| formula | system | method | remark | result |
|---|---|---|---|---|
| bare Cu(111) | Sn atom (bonded to 4 O, and to Cu of the surface) of intact adsorbed Sn(OMe)4, coverage 1.14 per nm² | r2SCAN ΔSCF on r2SCAN+rVV10 geometries | not checked against measurements; partly dissociated, with a bond stretched by over 18% | core-level Sn 3d5/2 binding-energy shift (relative to Sn bonded to 4 O in gaseous Sn(OMe)4, after adding the adsorbate-free surface's work function) -2.51 eV; initial-state part of the Sn 3d5/2 shift (relative to Sn bonded to 4 O in gaseous Sn(OMe)4, after adding the adsorbate-free surface's work function) 0.21 eV; final-state (screening) part of the Sn 3d5/2 shift (relative to Sn bonded to 4 O in gaseous Sn(OMe)4, after adding the adsorbate-free surface's work function) -2.72 eV |
| hydroxylated bixbyite In2O3(111), with 3.4 bridging OH per nm² | Sn atom (in C4H13N2OSn; bonded to O and 2 N, and to 2 O of the surface) of the adsorbed product of the step O-Sn(NMe2)3* + H2O → O-Sn(NMe2)2(OH)* + HNMe2 (earlier: Sn(NMe2)4 binds at O-H and loses NMe2 as HNMe2), coverage 0.56 per nm² | r2SCAN ΔSCF on r2SCAN+rVV10 geometries | not checked against measurements; the product may have lower forms | ΔE$_B$(Sn 3d5/2) relative to Sn bonded to 4 N in gas-phase TDMASn -1.09 eV; initial-state part of the Sn 3d5/2 shift (relative to Sn bonded to 4 N in gaseous Sn(NMe2)4) -0.28 eV; final-state (screening) part of the Sn 3d5/2 shift (relative to Sn bonded to 4 N in gaseous Sn(NMe2)4) -0.81 eV |